DFT results

Compound, Functional, Remark, Result
"crystalline Lu3Hf on a-Al2O3, with 2 O/nm² at the interface", r2SCAN, a learned potential made the glass, work function of the parted electrode 3.321 eV; unrelaxed work of separation 4.179 J/m²
largely disordered NiY on amorphous ZrO2 with 2 O/nm² between them, r2SCAN, a learned potential made the glass, work function of the parted electrode 2.980 eV; unrelaxed work of separation 3.784 J/m²
"crystalline Ir3Rh on a-HfO2, with 4.5 O/nm² at the interface", r2SCAN, a learned potential made the glass, work function of the parted electrode 6.190 eV; unrelaxed work of separation 1.853 J/m²
RhTl on a-HfSiO4, r2SCAN, a learned potential made the glass, work function of the parted electrode 3.682 eV; unrelaxed work of separation 0.266 J/m²
Pt3Sr on amorphous Al2O3, r2SCAN, a learned potential made the glass, work function of the parted electrode 2.416 eV; unrelaxed work of separation 1.793 J/m²
CuSi on a-HfO2, r2SCAN, a learned potential made the glass, work function of the parted electrode 4.585 eV; unrelaxed work of separation 1.644 J/m²
BaCo on a-ZrO2, r2SCAN, a learned potential made the glass, work function of the parted electrode 2.320 eV; unrelaxed work of separation 2.504 J/m²
crystalline CdNb on a-Al2O3, r2SCAN, a learned potential made the glass, work function of the parted electrode 4.047 eV; unrelaxed work of separation 1.701 J/m²
"crystalline W3Hf on a-ZrO2, with 7 O/nm² at the interface", r2SCAN, a learned potential made the glass, work function of the parted electrode 4.483 eV; unrelaxed work of separation 2.702 J/m²
Sr3Cd on a-Al2O3, r2SCAN, a learned potential made the glass, work function of the parted electrode 2.563 eV
AuTa on a-ZrO2, r2SCAN, a learned potential made the glass, work function of the parted electrode 4.291 eV; unrelaxed work of separation 1.823 J/m²
Nb3Hf on amorphous ZrO2, r2SCAN, a learned potential made the glass, work function of the parted electrode 3.743 eV; unrelaxed work of separation 3.580 J/m²
crystalline Ir3Mo on amorphous HfSiO4 with 7 O/nm² between them, r2SCAN, a learned potential made the glass, work function of the parted electrode 6.085 eV; unrelaxed work of separation 1.174 J/m²
"largely disordered Ca3Mo on a-HfO2, with 4.5 O/nm² at the interface", r2SCAN, a learned potential made the glass, work function of the parted electrode 2.959 eV
"crystalline NiW on a-HfSiO4, with 7 O/nm² at the interface", r2SCAN, a learned potential made the glass, work function of the parted electrode 5.404 eV; unrelaxed work of separation 1.174 J/m²
"crystalline Ta on a-ZrO2, with 4.5 O/nm² at the interface", r2SCAN, a learned potential made the glass, work function of the parted electrode 4.623 eV; unrelaxed work of separation 3.678 J/m²
crystalline Pd on amorphous HfO2 with 7 O/nm² between them, r2SCAN, a learned potential made the glass, work function of the parted electrode 6.337 eV; unrelaxed work of separation 1.551 J/m²
crystalline Zr3Nb on a-Al2O3, r2SCAN, a learned potential made the glass, work function of the parted electrode 3.803 eV; unrelaxed work of separation 3.504 J/m²
"crystalline Mo3AlC4 on a-Al2O3, with 2 O/nm² at the interface", r2SCAN, a learned potential made the glass, work function of the parted electrode 4.820 eV; unrelaxed work of separation 2.261 J/m²
La3Nb on a-HfO2, r2SCAN, a learned potential made the glass, work function of the parted electrode 2.709 eV
Ir3V on a-HfO2, r2SCAN, a learned potential made the glass, work function of the parted electrode 4.654 eV; unrelaxed work of separation 2.481 J/m²
crystalline Nb3MoN4 on amorphous ZrO2 with 2 O/nm² between them, r2SCAN, a learned potential made the glass, work function of the parted electrode 4.999 eV; unrelaxed work of separation 3.802 J/m²
"crystalline Ir3Os on a-HfO2, with 2 O/nm² at the interface", r2SCAN, a learned potential made the glass, work function of the parted electrode 6.092 eV; unrelaxed work of separation 2.191 J/m²
IrMg on amorphous Al2O3, r2SCAN, a learned potential made the glass, work function of the parted electrode 3.266 eV; unrelaxed work of separation 2.118 J/m²
"crystalline TaTiC2 on a-Al2O3, with 2 O/nm² at the interface", r2SCAN, a learned potential made the glass, work function of the parted electrode 5.859 eV; unrelaxed work of separation 3.045 J/m²
"crystalline Tc3Mo on a-Al2O3, with 7 O/nm² at the interface", r2SCAN, a learned potential made the glass, work function of the parted electrode 5.503 eV; unrelaxed work of separation 1.652 J/m²
"crystalline Tc3Ir on a-Al2O3, with 2 O/nm² at the interface", r2SCAN, a learned potential made the glass, work function of the parted electrode 5.263 eV; unrelaxed work of separation 1.942 J/m²
crystalline IrNb on a-Al2O3, r2SCAN, a learned potential made the glass, work function of the parted electrode 4.242 eV; unrelaxed work of separation 3.157 J/m²
Cu3Pt on a-ZrO2, r2SCAN, a learned potential made the glass, work function of the parted electrode 4.553 eV; unrelaxed work of separation 1.433 J/m²
crystalline TiC on a-HfO2, r2SCAN, a learned potential made the glass, work function of the parted electrode 4.411 eV; unrelaxed work of separation 1.557 J/m²
"crystalline Hf3Mo on a-ZrO2, with 7 O/nm² at the interface", r2SCAN, a learned potential made the glass, work function of the parted electrode 3.804 eV; unrelaxed work of separation 3.420 J/m²
Ba on a-Al2O3, r2SCAN, a learned potential made the glass, work function of the parted electrode 2.331 eV